molybdenum rhenium sulfide MoReS4, 2D slab, under an in-plane biaxial strain of +3%
functional: DFT (r2SCAN)
density of states within about 0.2 eV of the Fermi level: 0.374 states/eV per atom
energy relative to the unstrained cell: 9.977 meV/atom
mean in-plane stress, positive in tension: 2.598 N/m

tetragonal lead mercury telluride Pb3HgTe4 (P4/mmm), under 6 GPa pressure
functional: DFT (r2SCAN)
remark: doubtful: the average over energy may be far from the value at the Fermi level itself, and can even change the other way
density of states within about 0.2 eV of the Fermi level: 0.269 states/eV per atom

LaNiAl (C2/m), +1.12% shear strain between [010] and [100]
functional: DFT (r2SCAN)
density of states within about 0.2 eV of the Fermi level: 0.455 states/eV per atom
energy relative to the unstrained cell: 0.439 meV/atom
shear stress: 0.601 GPa

monoclinic Sr2Ca3Ni2 intermetallic (C2/m), in the Sr2Ca3Pt2 lattice
functional: DFT (PBEsol)
density of states within about 0.2 eV of the Fermi level: 0.472 states/eV per atom
shear modulus (Hill average): 13.80 GPa
Young's modulus (Hill average): 34.99 GPa
Poisson's ratio (Hill average): 0.268
longitudinal speed of sound in a polycrystal: 3.651 km/s
transverse speed of sound in a polycrystal: 2.056 km/s